DFT results

MGGAC gives Co$_3$Ti (I4/mmm) (remark: doubtful) a net magnetic moment of 0.8 μB per atom.
r²SCAN+D3(BJ) gives SrAt2 (P-3m1) a volume of 49 Å³ per atom.
r²SCAN predicts that Ir$_2$CoSi$_2$ (P-3m1) has a density of 12.60 g/cm³, a mean distance to the nearest neighbour of 2.371 Å, a lattice constant a of 3.902 Å, a lattice constant c of 4.993 Å and a mean distance from Co to its 6 nearest neighbours of 2.427 Å.
HSE06+D3(BJ) gives a two-dimensional (2D) nanosheet of InSb$_2$Se a calculated band gap of 0.0 eV.
r²SCAN predicts that Hf2Ni8AgHg (P-4m2) (1 + 1 superlattice) has a density of states within about 0.4 eV of the Fermi level of 0.670 states/eV per atom.
GGA-PBEsol gives Mo$_2$Nb (P-3m1) a calculated band gap of 0.0 eV.
PET-MAD-S 1.6 (machine-learned potential) gives Ga$_3$AgAsPSe$_2$ (Pmm2) (superlattice with 1/1 periodicity) a formation energy of -0.5 eV per atom.
HSEsol predicts that a two-dimensional (2D) nanosheet of TaSe$_2$ (tantalum diselenide) (bilayer, parallel stacking, Se over Se) has a work function of 4.8 eV.
SevenNet-l3i5 (machine-learned potential) gives PtAuNiGa (P4/nmm) (1 + 1 superlattice) a bulk modulus of 160 GPa.
MACE-MPA-0 (machine-learned potential) gives Al$_4$PtNi (Pmmn) (superlattice with 2/2 periodicity) a volume of 16 Å³ per atom.
DFT-LDA gives GaHg$_3$Sr$_4$ (Pmm2) a calculated band gap of 0.0 eV.
PET-OMat-S (machine-learned potential) predicts that Mg4RhAu2Ag (R-3m) has a formation energy of -0.5 eV per atom.